First-principles data

Co2SiGe2 (P-3m1)
functional: DFT-PBEsol
mean atomic volume: 12.8 Å³ per atom

Ti-Mo compound TiMo (I4/mmm)
functional: SG4
mean atomic volume: 15.6 Å³ per atom